Computed values

When barium digermanide in P6/mmm is calculated with LDA (remark: doubtful), the average Fermi velocity is 5.061 10⁵ m/s.
We ran PBEsol on Ge₇SiC₄ in P3m1 and found that its formation energy per atom is 0.6 eV/atom.
When YGe in F4̄3m is calculated with PET-OMAD-S (machine-learned potential), the cell volume per atom is 33 Å³/atom.
When CdZn₃S₃Se in Cm (with the lattice vectors of MgZn₃S₃Se) is calculated with evGW0@r2SCAN, the calculated minimum vertical band gap is 3.084 eV.
We ran optB88-vdW on InGaNSb in P3m1 (P = 3 GPa) and found that its calculated band gap is 0.0 eV.
When Rb2K2HgP2 in R-3m is calculated with PBEsol, the calculated minimum vertical band gap is 1.032 eV.
We ran optB86b-vdW on Cs2AuCuTe2 in C2/m (on the lattice of Rb2AuCuTe2) and found that its calculated minimum vertical band gap is 1.454 eV.
We ran r2SCAN+rVV10 on Ga₃B₄N₄P₃ in R3m (with the lattice vectors of Al₃B₄N₄P₃) and found that its density of states N(E) averaged over approximately EF ± 0.4 eV is 0.094 states/eV per atom.